formula	space group	case	theory	remark	result
SiCl2SiCl3(ads) → SiCl3(ads) + SiCl2(ads) on CoSi2(111) with Si termination	-	-	r2SCAN+rVV10//rev-vdW-DF2	not checked against measurements	reaction energy at infinite separation of the adsorbed species -0.92 eV
NH3 adsorbed on the clean α-Al2O3(1-102) surface	-	adsorbed without dissociation, 0.82/nm²	rev-vdW-DF2//r2SCAN+rVV10	-	energy of adsorption, negative when adsorption is favorable -1.63 eV
Ag	Fm-3m	Ag vacancy	r2SCAN + defect scattering theory	-	specific residual resistivity (dilute limit) 1.61 μΩ cm per at.%
reaction MoH2(Cp)* → MoH(Cp)* + H* on Si-terminated hexagonal MoSi2(10-11)	-	-	rev-vdW-DF2	this method missed its lab check	activation energy (E_a) relative to the adsorbed reactant state 0.24 eV
otherwise H-covered Si(001)-2×1	-	band of the symmetric Si-H stretch of SiH3 bonded to Si (2 modes per cell) at the reacting site after the step Si2H6(g) → SiH3* + SiH3* (at the two atoms of one dimer (bare Si and bare Si)), 2.4 nm² cell	DFT-PBEsol	the product may have lower forms	harmonic vibrational frequency (intensity-weighted average) 2127 cm⁻¹
non-crystalline In–Ga–Zn oxide with [In]:[Ga]:[Zn] = 2:1:1	-	H atom (neighbours Zn at 1.80 Å (which has 4 O), Zn at 1.90 Å (4 O), In at 2.02 Å (5 O); nearest O at 2.21 and 2.33 Å) with the most spin in its sphere at interstitial H (charge 0; as H on metal; nearest metals Zn at 1.8 Å, Zn at 1.9 Å, In at 2.0 Å, Zn at 2.4 Å and Ga at 3.2 Å)	DFT-r2SCAN	a learned potential made the glass; this form is never the stable one in HSE06	l = 0 component of the spin population in the atom's PAW augmentation sphere 0.193 electrons
alpha-quartz silicon(IV) oxide	-	point defect Zn_Si, charge -1, spin 1/2, about C2 symmetry, nucleus: Zn with 4 O at 1.84 to 1.86 Å, part of the defect, 1.84 Å from the atom with the most spin	DFT-HSE06	the isotropic part lacks core polarization	⁶⁷Zn isotropic hyperfine interaction A_iso -64.4 MHz; ⁶⁷Zn anisotropic hyperfine constant b (A∥ = a + 2b) -17.7 MHz
pristine (100) surface of TiN	-	reaction HfCl4 → HfCl3* + Cl* at a full inhibitor layer of bis(dimethylamino)dimethylsilane (bound by SiMe2(NMe2)2 → SiC4H12N* + C2H6N*; 1.1 per nm²), in-plane cell area 1.78 nm², pressure of the gas 10 Pa	transition-state theory on optB88-vdW//r2SCAN+rVV10	not checked against measurements; its electronic state is in doubt; with estimated vibrations	Arrhenius activation energy of the reaction from the adsorbed state at 250 °C 0.69 eV; log10 k_fwd (k_fwd in s⁻¹, adsorbed reactant) at 250 °C 6.5; log10 of the forward turnover frequency in s⁻¹ at 250 °C, neglecting the reverse reaction 4.1